## tetragonal SrTiO3 (I4/mcm), Mg on Ti's site, charge -2
r2SCAN results
remark: such values missed their lab check, which had only other elements
initial-state Sr 3d core-level shift (CLS) in binding energy vs. pristine bulk, mean over 3 atoms 3.3 Å from the defect centre: 0.06 eV
initial-state Sr 3d core-level shift (CLS) in binding energy vs. pristine bulk, mean over 5 atoms 3.4 Å from the defect centre: 0.06 eV
Ti 2p XPS binding energy shift from the pristine host (initial-state approximation, one atom 3.8 Å away from the defect center): -0.29 eV
initial-state Ti 2p core-level shift (CLS) in binding energy vs. pristine bulk, mean over 2 atoms 3.9 Å from the defect centre: -0.30 eV